[PBEsol] AuCd5Ga4 (R-3m), on the lattice of AuZn5Ga4: D(E) averaged from about 0.2 eV below to about 0.2 eV above E_F = 0.289 states/eV per atom
[OFR2] Ag2Zn3Al3 (R32): formation energy = 0.00 eV per atom